Q: What does HSE06 give for C9H8ClCoN3O3 [Cc]?
A: The computed band gap is 3.54 eV.

Q: What does r2SCAN+rVV10 give for SrBiCuTe3 [P21/m]?
A: The elastic constant (C44) is 16.1 GPa, the elastic constant (C55) is 16.5 GPa, the elastic constant (C66) is 33.8 GPa, the elastic constant (C15) is -0.7 GPa, the elastic constant (C25) is -1.2 GPa and the elastic constant (C35) is -0.1 GPa.

Q: What does r2SCAN give for tetragonal Cu3MnPd12 [P4/mmm]?
A: The log moment slope with log volume is 0.91 and the hydrostatic bulk modulus is 174 GPa.

Task: estimate the r2SCAN result for orthorhombic Al5Fe4Ir [Pmmm].
Answer: shear modulus 89.3 GPa, Young's modulus 223 GPa, Poisson ratio 0.25, density 7.24 g/cm³, hydrostatic bulk modulus 141 GPa and universal anisotropy index 2.3